Simulation summary

crystal & space group & case & functional & remark & result \\
\hline
tetragonal Zr2TiO6 & #136 & (101)-oriented surface, 8.5 Å thin film & r2SCAN meta-GGA & - & VBM depth below vacuum 8.1 eV \\
SrPtO3 & Cmcm & - & DFT (PBEsol) & - & lowest ω_opt(Γ) (< 0 if imaginary) 103.4 1/cm \\
triclinic Mo2RuTe4 & #2 & - & HSEsol & - & calculated smallest direct gap 0.517 eV; directionally averaged hole effective mass (harmonic mean) 0.344 mₑ \\
trigonal In2Ga4P5As & #156 & Cd-on-Ga substitution (site 2 of 4), 1/16 substitution & PET-OMat-S (machine-learned potential) & - & energy of substitution 0.9 eV \\
GeSi7 & R-3m & Mg substituting for Si (next to 6 Si), 1 in 28 & SCAN & - & energy of substitution -0.1 eV \\
trigonal ScIn2AlN4 & #156 & neutral Sc antisite on the In site (site 1 of 2), supercell size: 32 atoms & HSE06 hybrid DFT & - & calculated max. energy gap near E_F 2.221 eV; calculated energy of the lowest unoccupied state relative to the highest occupied state 2.221 eV \\
orthorhombic PtAu & #59 & - & DFT (PBEsol) & - & V/N 16 Å³ per atom \\
InGaSTe & P-6m2 & neutral Te-on-S antisite, 32-atom cell & HISS+SOC & - & calculated energy of the lowest unoccupied state relative to the highest occupied state 0.145 eV \\
monoclinic K2AgAuS2 & #12 & (100)-oriented surface, 12.1 Å thin film & LAK & doubtful: it includes the strain energy of another functional's geometry & surface energy per unit area 0.3 J m⁻² \\
cubic MgInCl3 & #221 & Se-on-Cl substitution, 1/24 substitution & DFT (PBEsol) & doubtful: the cell's symmetry or starting geometry may have kept it from a lower structure & energy of substitution 2.6 eV \\
rhombohedral Sc4Pt2AuAg & #166 & neutral Pt antisite on the Au site, supercell size: 32 atoms & DFT (PBEsol) & - & electronic density of states near the Fermi level (within about 0.4 eV) 0.744 states/eV per atom \\
monoclinic Pb3Se2Te & #10 & (110)-oriented surface, 7.6 Å thin film & mBEEF & - & electron affinity 4.2 eV \\
orthorhombic ZrTaN3 & #62 & - & HSE06 hybrid DFT & - & calculated smallest direct gap 0.469 eV \\
Ti10Ga6C & P-31m & - & DFT (PBEsol) & - & incompressibility 133 GPa \\
monoclinic MgPt5Pd2 & #12 & In-on-Pd substitution, 1/8 substitution & HSE06 hybrid DFT & doubtful & energy of substitution -1.8 eV \\
monoclinic MoBrCl3 & #12 & - & rVV10 & - & Voigt–Reuss–Hill shear modulus 10.13 GPa; polycrystalline Young's modulus (Hill) 26.55 GPa; maximum phonon frequency at Γ (simulation cell) 365.0 1/cm; formation energy referenced to the C2/m phases of MoBr4 and MoCl4 -1.560 meV atom⁻¹; Poisson's ratio from the Hill-averaged bulk and shear moduli 0.311 \\
PtZnAg7 & Imm2 & - & r2SCAN meta-GGA & - & mean nearest-neighbour (NN) distance of silver for a coordination number of 12 2.869 Å \\
24R-carborundum & #160 & Pd-on-Si substitution (site 6 of 8), 3.12% Pd-doped & PBEsol+DMFT & - & long-time d-shell moment in the paramagnet (maximum over sites) 0.112 μB; maximum short-time (τ = 0) d-shell moment 0.977 μB \\
orthorhombic Au6MgCu7 & #38 & - & r2SCAN meta-GGA & - & calculated bandgap energy 0.0 eV \\
hexagonal TaW2MoN4 & #187 & (11-20)-oriented surface, 4.3 Å thin film & HSEsol+SOC & - & calculated bandgap energy 0.0 eV \\
Hf2TaAg & Ama2 & - & HSE06 hybrid DFT & doubtful: it includes the strain energy of another functional's geometry & E_form 0.2 eV atom⁻¹ \\
monoclinic CdSnSiO5 & #15 & Ga-on-Si substitution, 1/4 substitution & DFT (PBEsol) & - & total spin magnetic moment of the cell 1 μB; largest local spin magnetic moment μ_spin 0.162 μB \\
tetragonal AgCuAl2S4 & #121 & (100)-oriented surface, 5.3 Å thin film & r2SCAN meta-GGA & - & mean NN distance 2.186 Å; film thickness measured between the outermost atomic centers 5.801 Å; minimum nearest-neighbour distance 2.078 Å \\
Rb4Au2O & C2/m & (010) surface, 8.7 Å film & r2SCAN+D3(BJ) & - & electron affinity 1.3 eV \\